Formula & Space group & Theory & Result \\
\hline
monoclinic C$_{20}$H$_{14}$Cl$_{2}$ & No. 14 & r2SCAN+rVV10 & electron density of states mass 4.4 m_e; effective density of conduction states at 300 K 2.3e+20 per cm³; distance to the next conduction band 0.03 eV; hole mass 2.3 m_e; hole density of states mass 2.7 m_e; effective density of valence states at 300 K 1.1e+20 per cm³ \\
orthorhombic Gd$_{4}$GaSbS$_{9}$ & No. 41 & r²SCAN & electron density of states mass 3.9 m_e; effective density of conduction states at 300 K 1.9e+20 per cm³; distance to the next conduction band of its spin 0.00 eV; hole mass 3.3 m_e; hole density of states mass 5.2 m_e; effective density of valence states at 300 K 3e+20 per cm³ \\
cubic thallium tantalum vanadium sulfide Tl$_{6}$TaVS$_{8}$ & No. 215 & r2SCAN+rVV10 & electron density of states mass 3.9 m_e; effective density of conduction states at 300 K 1.9e+20 per cm³; distance to the next conduction band 0.01 eV; hole mass 1.6 m_e; hole density of states mass 5.8 m_e; effective density of valence states at 300 K 3.5e+20 per cm³ \\
monoclinic rubidium strontium niobium oxide RbSrNbO$_{4}$ & No. 11 & r²SCAN & electron density of states mass 0.63 m_e; effective density of conduction states at 300 K 1.2e+19 per cm³; distance to the next conduction band 0.81 eV; hole mass 4.7 m_e; hole density of states mass 9.0 m_e; effective density of valence states at 300 K 6.8e+20 per cm³ \\
tetragonal Rb$_{2}$TcBr$_{5}$Cl & No. 107 & r2SCAN+rVV10 & electron density of states mass 2.9 m_e; effective density of conduction states at 300 K 1.2e+20 per cm³; distance to the next conduction band of its spin 0.09 eV; hole mass 1.9 m_e; hole density of states mass 4.6 m_e; effective density of valence states at 300 K 2.4e+20 per cm³ \\
rhombohedral strontium calcium vanadium oxide Sr$_{2}$CaV$_{2}$O$_{8}$ & No. 166 & r²SCAN & electron density of states mass 5.0 m_e; effective density of conduction states at 300 K 2.8e+20 per cm³; distance to the next conduction band 0.23 eV; hole mass 2.8 m_e; hole density of states mass 5.8 m_e; effective density of valence states at 300 K 3.5e+20 per cm³ \\
monoclinic rhodium vanadium oxide RhV$_{3}$O$_{9}$ & No. 15 & r²SCAN & electron density of states mass 1.3 m_e; effective density of conduction states at 300 K 3.7e+19 per cm³; distance to the next conduction band 0.36 eV; hole mass 3.1 m_e; hole density of states mass 6.1 m_e; effective density of valence states at 300 K 3.8e+20 per cm³ \\
Sr2CrZrO6 & I4/m & r2SCAN+U & electron density of states mass 1.8 m_e; effective density of conduction states at 300 K 6.2e+19 per cm³; distance to the next conduction band of its spin 1.44 eV; hole mass 4.8 m_e; hole density of states mass 7.5 m_e; effective density of valence states at 300 K 5.1e+20 per cm³ \\
triclinic ordered SrHf$_{0.75}$Zr$_{0.25}$O$_{3}$ & No. 2 & r²SCAN & electron density of states mass 0.82 m_e; effective density of conduction states at 300 K 1.9e+19 per cm³; distance to the next conduction band 0.07 eV; hole mass 4.0 m_e; hole density of states mass 13 m_e; effective density of valence states at 300 K 1.2e+21 per cm³ \\
rhombohedral radium technetium oxide Ra$_{3}$Tc$_{2}$O$_{8}$ & No. 166 & r²SCAN & electron density of states mass 3.3 m_e; effective density of conduction states at 300 K 1.5e+20 per cm³; distance to the next conduction band of its spin 0.04 eV; hole mass 9.2 m_e; hole density of states mass 12 m_e; effective density of valence states at 300 K 9.8e+20 per cm³ \\
rhombohedral cesium neptunium bromide CsNpBr$_{6}$ & No. 166 & r2SCAN+rVV10 & electron density of states mass 3.6 m_e; effective density of conduction states at 300 K 1.7e+20 per cm³; distance to the next conduction band of its spin 0.05 eV; hole mass 5.0 m_e; hole density of states mass 5.1 m_e; effective density of valence states at 300 K 2.9e+20 per cm³ \\
rhombohedral lithium cerium scandium selenide Li$_{4}$CeSc$_{3}$Se$_{8}$ & No. 166 & r²SCAN & electron density of states mass 0.88 m_e; effective density of conduction states at 300 K 2.1e+19 per cm³; distance to the next conduction band of its spin 0.00 eV; distance to the conduction bottom of the other spin 0.03 eV; hole density of states mass 18 m_e; effective density of valence states at 300 K 1.8e+21 per cm³ \\
Rb2NaMoOF5 & Fmm2 & r2SCAN+U & electron density of states mass 10 m_e; effective density of conduction states at 300 K 8.3e+20 per cm³; distance to the next conduction band of its spin 1.09 eV; hole density of states mass 28 m_e; effective density of valence states at 300 K 3.8e+21 per cm³; distance to the next valence band of its spin 1.42 eV \\
Cd2(SO4)(OH)2 & C2/c & r²SCAN & electron density of states mass 0.43 m_e; effective density of conduction states at 300 K 7e+18 per cm³; distance to the next conduction band 2.97 eV; hole mass 1.8 m_e; hole density of states mass 2.8 m_e; effective density of valence states at 300 K 1.2e+20 per cm³ \\
Pb2HgO2(SO4) & P-1 & r2SCAN+rVV10 & electron density of states mass 0.77 m_e; effective density of conduction states at 300 K 1.7e+19 per cm³; distance to the next conduction band 0.46 eV; hole mass 2.8 m_e; hole density of states mass 4.6 m_e; effective density of valence states at 300 K 2.5e+20 per cm³ \\
BaTm2O4 & Pnma & r²SCAN & electron density of states mass 0.69 m_e; effective density of conduction states at 300 K 1.4e+19 per cm³; distance to the next conduction band 0.41 eV; hole mass 2.7 m_e; hole density of states mass 3.1 m_e; effective density of valence states at 300 K 1.4e+20 per cm³ \\